When a neutral F-site vacancy (next to 1 V) in tetragonal Rb2VF4 (rubidium vanadium fluoride) (space group I4/mmm) (28 atoms/cell) is calculated with LDA, the total spin magnetic moment of the cell is 0.989 μ_B and the max. atomic spin moment ms is 3.097 μ_B.

We ran AM05 on Cd replacing Al (site 2 of 2) in tetragonal intermetallic NbNiAl2 (space group I-4m2) (25% Cd substitution) and found that its near-Fermi-level density of states (DOS, window half-width ≈ 0.4 eV) is 0.753 states/eV per atom.

We ran r2SCAN on cubic PtBiSe (platinum bismuth selenide) (space group P2_13) and found that its calculated band gap is 0.00 eV. Experimentally, PtBiSe (pyrite type) has a band gap of 0 eV (a metal, no gap).

We ran HSE06 on Rh substituting for Pt in Zr2SnPtS8 (space group P-3m1) (1 in 4) (remark: doubtful: it includes the strain energy of another functional's geometry) and found that its energy of substitution is 0.57 eV.

We ran r2SCAN+SOC on orthorhombic intermetallic BaSr2Pd (space group Cmcm) and found that its near-Fermi-level density of states (DOS, window half-width ≈ 0.4 eV) is 0.718 states/eV per atom.

When tetragonal TiV2N (titanium vanadium nitride) (space group P4/nmm) is calculated with r2SCAN+rVV10, the near-Fermi-level density of states (DOS, window half-width ≈ 0.4 eV) is 0.758 states/eV per atom.

We ran vdW-DF-cx on the (100) face of tetragonal CoTi2Ge2 (cobalt titanium germanide) (space group P4/mbm) (12.1 Å thick) and found that its workfunction is 4.05 eV.

We ran r2SCAN+rVV10 on Pb replacing In in cubic intermetallic MnRh2In (space group Fm-3m) (1 in every 8 substituted) (remark: not the ground state) and found that its near-Fermi-level density of states (DOS, window half-width ≈ 0.4 eV) is 0.443 states/eV per atom, its spin polarization near the Fermi level is 35.83 % and its max. atomic spin moment ms is 4.063 μ_B.

When trigonal ordered PtSe1.75Te0.25 (space group P3m1) is calculated with LDA, the near-Fermi-level density of states (DOS, window half-width ≈ 0.4 eV) is 0.305 states/eV per atom.

We ran PBEsol on monoclinic intermetallic Ta5Pt (space group C2/m) and found that its near-Fermi-level density of states (DOS, window half-width ≈ 0.2 eV) is 0.660 states/eV per atom.

When a neutral Sr antisite on the Hf site in tetragonal Ba2SrHf2O7 (barium strontium hafnium oxide) (space group I4/mmm) (24 atoms/cell) is calculated with HSE06, the calculated width of the largest electronic gap close to EF is 3.689 eV, the calculated energy of the lowest unoccupied state relative to the highest occupied state is 0.000 eV, the total spin magnetic moment of the cell is 2 μ_B and the max. atomic spin moment ms is 0.595 μ_B.

When rhombohedral intermetallic Ta6Al7 (space group R-3m) is calculated with r2SCAN, the mean atomic volume is 16.1 Å^3/atom.

When the monoclinic ordered HgS0.6Se0.4(100) surface (space group C2) (4.7 Å thick) is calculated with WC, the VBM depth below vacuum is 5.62 eV.

When In replacing Tl in cubic Cs2AgTlF6 (cesium silver thallium fluoride) (space group Fm-3m) (1 in every 4 substituted) is calculated with r2SCAN, the cell length a is 9.132 Å, the average distance from the dopant site to its 6 nearest neighbors is 2.094 Å and the relative change in volume per atom is -0.740 %.

When Zn substituting for Au (next to 1 Au, 4 Bi, 4 Cu and 1 Sn) in Au2Cu2SnBi (space group I4mm) (1 in 10) is calculated with LDA, the near-Fermi-level density of states (DOS, window half-width ≈ 0.4 eV) is 0.351 states/eV per atom.

We ran vdW-DF-cx on a neutral Al-site vacancy in trigonal La3CuAl3Si2 (lanthanum copper aluminum silicide) (space group P31m) (27 atoms/cell) and found that its near-Fermi-level density of states (DOS, window half-width ≈ 0.4 eV) is 0.485 states/eV per atom.